We ran GGA-PBEsol on monoclinic AsNNbTa [Cm, No. 8] and found that its computed band gap is 0.00 eV. We ran LC-ωPBE on trigonal Al4As5Ga2P [P3m1, No. 156] and found that its computed band gap is 6.44 eV. When rhombohedral CrNa2O4 [R-3, No. 148] (ε_biax = -0.5% in the (0001) plane) is calculated with MS2, the computed band gap is 3.16 eV. When orthorhombic ordered Ta0.5Nb0.5Pd2 [Cmmm, No. 65] (ε_biax = +1% in the (001) plane) is calculated with HSEsol, the computed band gap is 0.00 eV. We ran r²SCAN on monoclinic Ag5ClSe2 [C2/m, No. 12] (ε_biax = +2.4% in the (001) plane) and found that its computed band gap is 0.85 eV. We ran DFT-LDA on Ca4BiS2Cl [I4/mmm] and found that its computed band gap is 1.03 eV. When RhAs [Pnma] (+1.6% uniaxial strain along [001]) is calculated with GGA-PBEsol, the computed band gap is 0.00 eV. Measurements on unstrained RhAs (B31, Pnma) find a band gap of 0 eV (a metal, no gap). When cubic OPt [F-43m, No. 216] is calculated with HSE, the computed band gap is 0.00 eV. In the lab, OPt (phase not stated) shows a band gap of 1.3 eV (anodic passive film on the metal). When tetragonal CdGeLi2Te4 [I-42m, No. 121] is calculated with DFT-LDA, the computed band gap is 0.66 eV. When 21H-CSi [P3m1, No. 156] (ε_biax = +3% in the (0001) plane) is calculated with DD-RSH-CAM, the computed band gap is 2.55 eV. Experiment gives unstrained CSi (6H, P63mc) a band gap of 3.0 eV (300 K). When triclinic Bi2C15O15W3 [P-1, No. 2] (P = 1.5 GPa) is calculated with rVV10, the computed band gap is 1.84 eV. When trigonal ordered GaSe0.625S0.375 [P3m1, No. 156] (P = 1 GPa) is calculated with DFT-LDA, the computed band gap is 0.89 eV. We ran HSE on monoclinic CGa3NP2Si [Pm, No. 6] and found that its computed band gap is 1.27 eV. When hexagonal Au2Pd3Sr [P6/mmm, No. 191] is calculated with M11-L, the computed band gap is 0.00 eV. We ran MGGAC on orthorhombic ordered PbS0.75Te0.25 [Cmmm, No. 65] and found that its computed band gap is 0.52 eV. When orthorhombic IrMn2O4 [Imma, No. 74] (Imma chemical order, 62% hetero-pairs) is calculated with HSE (remark: not the ground state), the computed band gap is 0.00 eV. When rhombohedral AlLaO6ScY [R3, No. 146] (-1.5% axial strain in the [11-20] direction) is calculated with HSE, the computed band gap is 6.01 eV. We ran HSE on cubic BIr6Ti2 [Fm-3m, No. 225] and found that its computed band gap is 0.00 eV. We ran r2SCAN+SOC on cubic CGaZr3 [Pm-3m, No. 221] and found that its computed band gap is 0.00 eV. We ran PBEsol+DMFT on TaNbIr [Fmmm] and found that its computed band gap is 0.00 eV. When orthorhombic F6NO2V [Cmmm, No. 65] is calculated with DD-r2SCANH, the computed band gap is 7.82 eV. We ran r²SCAN on Cr3Si-type Nb3Pt and found that its computed band gap is 0.00 eV. As measured, it has a band gap of 0 eV (A15, a metal, no gap). We ran BEEF-vdW on cubic Cu6MoS8Sn [F-43m, No. 216] (P = 2 GPa) and found that its computed band gap is 0.82 eV. When cubic BaPt4Y [F-43m, No. 216] is calculated with DFT-LDA, the computed band gap is 0.00 eV.